- Nb3 W5 in No. 229: r2SCAN density 15.04 g/cm³, energy above competing phases 12 meV/atom, cohesive energy 7.44 eV/atom, states at Fermi level 0.44 per eV per atom
- F6 Na2 Rh1 in No. 162: harmonic phonons (r2SCAN, with PBEsol+U's Born charges) lowest optical phonon at Γ (negative if imaginary) by r2SCAN 33 cm⁻¹, highest phonon at Γ without the LO shift by r2SCAN 590 cm⁻¹, lowest phonon among the waves that double the cell (negative if imaginary) by r2SCAN 59 cm⁻¹, most imaginary phonon (negative, or 0 if there is none) by r2SCAN 0 cm⁻¹, top of the phonon spectrum by r2SCAN 636 cm⁻¹, mean phonon frequency by r2SCAN 270 cm⁻¹
- CaRuSb in P4/nmm, (001) surface: r2SCAN surface energy 0.45 J/m2
- LiCaPr5C2Br10 in Cm: r2SCAN density 4.68 g/cm³, energy above competing phases 79 meV/atom